r2SCAN meta-GGA run on tetragonal Y2CrGaC (P4/mmm, No. 123) finished: mean Bader basin volume (Y) = 16.0 Å³, mean Bader basin volume (Cr) = 17.4 Å³, mean Bader basin volume (Ga) = 31.3 Å³, mean Bader basin volume (C) = 15.7 Å³